Simulation summary

PbZn$_{7}$S$_{7}$Se (P3m1) was studied in mTASK, where its electron band mass equals 1.21 m_0.

Within GGA-PBEsol, Ba$_{2}$As$_{2}$O$_{7}$ (C2/m) is found to have an electron band mass of 0.54 m_0.

ordered Cs$_{2}$Zn$_{0.5}$Cd$_{0.5}$SbH (Pm) (uniaxial strain ∥ [001]: -1%) was studied in GGA-PBEsol, where its electron band mass equals 0.37 m_0.

Within HISS, Rb2Si3Te5 (C2/m) (remark: doubtful) is found to have an electron band mass of 0.40 m_0.

Ba2GeO2S2 (P21/m) was studied in GGA-PBEsol, where its electron band mass equals 0.57 m_0.

Cu$_{2}$ZnGeSe$_{4}$ (Pmn2$_{1}$) was studied in r²SCAN (remark: doubtful: the gap is so narrow that the bands may be inverted), where its electron band mass equals 0.06 m_0.

Mg$_{2}$SnS$_{2}$Te (P3m1) was studied in r²SCAN, where its electron band mass equals 0.44 m_0.

KH$_{2}$PO$_{3}$S (Cm) was studied in LAK, where its electron band mass equals 0.44 m_0.

Within r²SCAN, Bi$_{3}$SbS$_{3}$ (P2$_{1}$/m) ((100) plane strained biaxially by +2%) is found to have an electron band mass of 0.19 m_0.

chalcopyrite MgSiP2 (I-42d) (-0.5% uniaxial strain along [100]) was studied in r²SCAN, where its electron band mass equals 0.35 m_0.

Within r²SCAN, ordered In$_{0.2}$Al$_{0.8}$As$_{0.2}$Sb$_{0.8}$ (I-4) (pressurized to 1 GPa) is found to have an electron band mass of 0.30 m_0.

ZnGa$_{2}$O$_{4}$ spinel (uniaxial strain ∥ [001]: -0.8%) was studied in r²SCAN, where its electron band mass equals 0.26 m_0.